* CrBiMoSb3 (Pm, No. 6), +1.2% uniaxial strain along [100]: PBEsol net spin moment 0.52 μ_B/atom
* Cu6ZnGe (P-6m2, No. 187), +0.8% biaxial strain in the (0001) plane: LDA near-Fermi-level density of states (DOS, window half-width ≈ 0.2 eV) 0.304 states/eV per atom
* PtAgCuAl (Pmmm, No. 47), +3.6% uniaxial strain along [001], other dimensions held: PBE near-Fermi-level density of states (DOS, window half-width ≈ 0.2 eV) 0.383 states/eV per atom, strain energy per atom 10.69 meV per atom, uniaxial stress (+ tensile, − compressive) 6.256 GPa
* FeSbO4 (Cmmm), +2.4% uniaxial strain along [010]: r2SCAN mean atomic volume 11.3 Å³ per atom
* TiRuIrAl (P4mm, No. 99), +3.6% biaxial strain in the (110) plane, other dimensions held: MACE-MPA-0 (machine-learned potential) strain energy per atom 57.26 meV per atom, mean in-plane stress σ∥ (positive = tensile) 16.00 GPa
* Sc7InN8 (C2/m), +1% biaxial strain in the (010) plane, other dimensions held: r2SCAN+D3(BJ)-ATM (remark: doubtful) electron band mass 0.32 m_e
* Ba3B2As4 (P212121, No. 19), -2% biaxial strain in the (010) plane: PBEsol calculated energy gap 1.15 eV
* ordered Mg0.25Cd0.75Se (Amm2, No. 38), +3% uniaxial strain along [100], other dimensions held: MACE-MPA-0+D3(BJ) (machine-learned potential) strain energy per atom 5.221 meV per atom, uniaxial stress (+ tensile, − compressive) 1.945 GPa